First-principles data

When a single Mg adatom on Ni(111) is calculated with RPBE, the minimum adatom–Ni distance at the TS of the lowest-barrier hop is 2.48 Å, the Δz from the clean surface's topmost atom, at the saddle point of the hop with the lowest activation energy is 2.06 Å, the net atomic charge from Bader analysis at the saddle of the easiest hop is 1.09 e and the absolute Hirshfeld spin moment of the adatom at the saddle point of the easiest hop is 0.03 μ_B.
When a single Mo adatom on W(110) with Ni in a quarter of its top layer is calculated with r²SCAN+rVV10 (remark: the added element's arrangement is assumed), the d(ad–Ni), shortest, most stable site is 2.34 Å, the height h at the preferred adsorption site, above the top atom of the clean surface is 1.53 Å, the Bader charge in the ground-state adsorption site is 0.00 e and the magnitude of the Hirshfeld atomic spin population N↑ − N↓ of the adatom at the minimum-energy site is 0.00 μ_B.
When a lone copper adatom on a pseudomorphic Ni monolayer film on Ru(0001) is calculated with GGA-PBEsol (remark: the added element's arrangement is assumed), the minimum adatom–Ni distance at the TS of the lowest-barrier hop is 2.28 Å, the Δz from the clean surface's topmost atom, at the saddle point of the hop with the lowest activation energy is 1.69 Å, the net atomic charge from Bader analysis at the saddle of the easiest hop is 0.00 e and the absolute Hirshfeld spin moment of the adatom at the saddle point of the easiest hop is 0.01 μ_B.
When a single Ru adatom on a coherently strained Ni bilayer on a substrate of Co(0001) is calculated with RPBE (remark: the added element's arrangement is assumed), the minimum adatom–Ni distance at the TS of the lowest-barrier hop is 2.30 Å, the Δz from the clean surface's topmost atom, at the saddle point of the hop with the lowest activation energy is 1.79 Å, the net atomic charge from Bader analysis at the saddle of the easiest hop is 0.05 e and the absolute Hirshfeld spin moment of the adatom at the saddle point of the easiest hop is 2.44 μ_B.